DFT-r2SCAN gives an O atom (bonded to 1 In, 1 Ga and 1 Zn; 3.74 Å from the defect) at interstitial H (charge -1; as a hydroxyl; nearest metals In at 2.5 Å, In at 2.5 Å, In at 2.7 Å, Zn at 2.8 Å and Zn at 2.8 Å) in amorphous InGaZnO4 (cooled at 3 K/ps) (remark: such values missed their lab check; a learned potential made the glass; it may ionize in a larger cell; metals trap two of the electrons, and in HSE06 such forms are almost never as stable as charge +1; includes a lasting rearrangement of the glass) a quadrupole coupling C_Q of ¹⁷O of 5.50 MHz and a field-gradient asymmetry η of 0.55.